Simulation summary

With HSE06-D3(BJ)//r2SCAN+rVV10, we obtain for the etch step (*Si)GeHCl2 + HF(g) + H2O(g) → *SiH + GeHCl2F(g) + H2O(g) (HF breaking the last Ge-Si back bond, with H2O as the proton's relay) on Si(111), with one H on each top Si atom (1.15 nm² cell) (remark: its k-points omit Γ, so the gap may be too wide) a calculated gap of the thin slab with its surface states (before the step) of 1.85 eV, a highest occupied level of the slab (before the step, relative to vacuum) of -5.78 eV, a lowest unoccupied level of the slab (before the step, relative to vacuum) of -3.93 eV, a calculated gap of the thin slab with its surface states (at the transition state) of 1.86 eV, a calculated gap of the thin slab with its surface states (after the step, with any gaseous product gone) of 1.85 eV and a highest occupied level of the slab (after the step, with any gaseous product gone, relative to vacuum) of -5.27 eV.